## Sc<sub>3</sub>As<sub>2</sub>(101) surface [Pnma], terminated by Sc over Sc and ScAs<sub>2</sub>
r²SCAN results
tensile surface stress averaged over directions: 0.6 N/m

## NbGa3 [I4/mmm], (112) surface, ending in NbGa3 over NbGa3
r²SCAN results
tensile surface stress averaged over directions: 3.1 N/m

## Sc<sub>3</sub>S<sub>2</sub>(01-12) surface [R-3m], terminated by Sc over S, Sc and S
r²SCAN results
tensile surface stress averaged over directions: 0.8 N/m

## SrLa<sub>2</sub>RhO<sub>6</sub>(010) surface [P2<sub>1</sub>/c], terminated by O over O and LaO
r²SCAN results
tensile surface stress averaged over directions: 0.4 N/m